Simulation summary

LaIrO4 [P2_1/c, No. 14]
functional: r2SCAN+DMFT at 600 K
relative change in ρ at one-tenth of the assumed scattering rate: 29 %
paramagnetic DMFT electronic thermal conductivity at 600 K: 3.1 W/m-K

Mg4Te3Se [Pmm2, No. 25], temperature: 600, bands: hse06, carriers: holes, doping: 19
functional: perturbation theory (r2SCAN)
high-frequency dielectric constant used as input to AMSET: 4.8

LiInSiO4 [Pnma]
functional: HSE06
E_form: -2.35 eV/atom

titanite-type CaAlSiO4F
functional: r2SCAN
shear modulus G: 83 GPa
Young's modulus (Y): 207 GPa

La3Cu2 [C2/m]
functional: r2SCAN
crystal density: 6.53 g/cm^3
energy relative to competing phases: 23 meV per atom
cohesive energy: 4.03 eV/atom
total DOS at the Fermi energy: 0.93 per eV per atom

orthorhombic SiAs2
functional: HSE06
computed lowest direct bandgap: 1.63 eV

BaIn2Sb4 [Pnma, No. 62], temperature: 300
functional: Boltzmann equation in PBEsol
isotropic average of κph at room temperature from the Peierls-Boltzmann equation at the PBEsol level: 0.90 W/m-K
smallest eigenvalue of κ_lat (PBEsol, phonon BTE, T = 300 K): 0.60 W/m-K
ratio of κph in the most conductive direction to that in the least conductive (300 K, Boltzmann equation, PBEsol): 2.20
average fractional linewidth Γ/ω at room temperature from the phonon BTE with PBEsol force constants: 2.22 %
interband tunnelling share of κ_lat at room temperature (Boltzmann equation, PBEsol functional): 13.86 %
observed: thermal conductivity 1.7 W/(m K) (298 K, total, ingot sample, p-type)

Cu2HgGeTe4 [I-4, No. 82]
functional: HSE06
computed energy gap: 0.36 eV

Ra2PrInTe5 [Cmc21], carriers: both
functional: HSE06
remark: without spin-orbit coupling
effective mass m* of electrons along the axis of smallest mass from the HSE06 hybrid functional: 0.15 m_0
HSE06 electron effective mass along the heaviest direction: 0.86 m_0
HSE06 electron DOS mass: 0.28 m_0
assured electron density-of-states effective mass (HSE06): 0.28 m_0
Nv*K* (electrons, HSE06): 1.2
assured electron complexity factor (HSE06): 1.2

Rb2InGe4As7 [Cm]
functional: r2SCAN
E_form: -0.30 eV/atom

DyWB4 [Pbam]
functional: Boltzmann equation in r2SCAN
wave-like tunneling fraction of the lattice thermal conductivity at room temperature from the Boltzmann transport equation with r2SCAN: 0.70 %
anisotropy factor κ_lat(max)/κ_lat(min) at room temperature from the BTE with the r2SCAN meta-GGA: 1.36
300 K lattice thermal conductivity (LTC) in the lowest-κ direction from r2SCAN Boltzmann transport calculations: 32.86 W/m-K
average frequency-normalised phonon linewidth at room temperature (Boltzmann transport, r2SCAN): 0.35 %
r2SCAN direction-averaged lattice thermal conductivity κL at room temperature: 38.2 W/m-K

SbSe2 [C2/m]
functional: HSE06 with spin-orbit coupling
E_inv (HSE06, negative for inverted bands): 1.30 eV
bandgap calculated using HSE06 with SOC: 1.03 eV
topologically nontrivial band gap calculated with HSE06: 0.00 eV

TaVC [P3m1, No. 156]
functional: r2SCAN+rVV10, for the best-conducting or the mean polarisation
remark: above a zero of ε1 at 0.35 eV that is too damped to count
lowest plasmon energy for the electric field along the most conductive direction or averaged over directions: 11.88 eV

ThGeO4 [I41/amd]
functional: Boltzmann equation in r2SCAN
wave-like tunneling fraction of the lattice thermal conductivity at room temperature from the Boltzmann transport equation with r2SCAN: 2.55 %
anisotropy factor κ_lat(max)/κ_lat(min) at room temperature from the BTE with the r2SCAN meta-GGA: 1.14
300 K lattice thermal conductivity (LTC) in the lowest-κ direction from r2SCAN Boltzmann transport calculations: 10.68 W/m-K
average frequency-normalised phonon linewidth at room temperature (Boltzmann transport, r2SCAN): 1.29 %
orientation-averaged phonon thermal conductivity at room temperature from r²SCAN Boltzmann transport calculations: 11.19 W/m-K
r2SCAN orientationally averaged lattice thermal conductivity κ_lat for 20 nm grains at room temperature: 3.84 W/m-K

Ca2Co3O8 [P-1, No. 2]
functional: r2SCAN+U with the gap of HSE06, with independent particles
film extinction coefficient at 365 nm: 0.66
refractive index n of the film at 365 nm: 3.15

MgTi2O4 [Cmcm, No. 63]
functional: r2SCAN+rVV10
net magnetic moment μ: 0.00 μB/atom

Cd3ZnSe4 [P-43m, No. 215]
functional: Boltzmann equation in the hybrid HSE06
fractional contribution of the wave-like channel to κph at room temperature (BTE, HSE06 force constants): 2.04 %
max-to-min anisotropy ratio of the phonon thermal conductivity at room temperature from HSE06 BTE calculations: 1.00
smallest eigenvalue of κ_lat (HSE06, phonon BTE, T = 300 K): 6.92 W/m-K
average fractional linewidth Γ/ω at room temperature from the HSE06 phonon BTE: 2.12 %
average lattice thermal conductivity at room temperature (HSE06): 6.92 W/m-K

SnVO4 [P-421m]
functional: r2SCAN+U
highest magnetic moment on any atom: 0.83 Bohr magnetons
spontaneous magnetization: 0.00 T
energy by which FM order is favored over the best competing order: -4 meV per magnetic atom

Ta4Nb4W [I4/mmm, No. 139]
functional: r2SCAN
E_form: -0.03 eV/atom

Ba2TiOF6 [C2/m, No. 12]
functional: r2SCAN+U+rVV10
net magnetic moment μ: 0.00 μB/atom

WSe2 [R3m, No. 160]
functional: a thermal average over PBEsol's bands (fitted to HSE06's, with spin-orbit coupling)
m*_cond (electrons, HSE06 bands): 0.410 m_0

Li2In5 [P4/mbm, No. 127]
functional: r2SCAN
E_form: -0.21 eV/atom

LaGa2Al2 [I4/mmm]
functional: Meep, on r2SCAN
wire-grid extinction ratio (ER) at λ = 193 nm: 9.5 dB
TM transmittance of the wire-grid polarizer at 193 nm: 29 %

Ti(CO3)2 [Pa-3], temperature: 300
functional: r2SCAN
phonon thermal conductivity along the c axis at room temperature from r2SCAN Boltzmann transport calculations: 1.38 W/m-K

Lu2CdSe4 [Fd-3m, No. 227]
functional: r2SCAN+rVV10
shear modulus G: 20 GPa
Young's modulus (Y): 55 GPa

Sc6AsS3 [P21/m]
functional: r2SCAN
phonon-limited resistivity at room temperature along the most conductive direction (r2SCAN, with any spin-orbit correction): 126.23 μΩ cm

Ho2FeAl3 [R-3m, No. 166], (10-11) face
functional: r2SCAN+rVV10
γ_surf: 1.71 J/m²

K2SiAs2 [Ibam, No. 72]
functional: r2SCAN+rVV10
shear modulus G: 12 GPa
Young's modulus (Y): 31 GPa

Sc5GeS5 [C2/m, No. 12]
functional: isotropic Eliashberg theory in r2SCAN
isotropic Eliashberg Tc (r2SCAN, SOC-corrected where applicable): 0.0 K

Sc2CoGa8 [P4/mmm]
functional: r2SCAN
shear modulus G: 56 GPa
Young's modulus (Y): 140 GPa

K2Nb3Cl9 [C2/m, No. 12]
functional: HSE06
cell volume per atom: 27.2 Å³ per atom

Bi2SeS2 [R-3m, No. 166]
functional: HSE06+D3
E_form: -0.38 eV/atom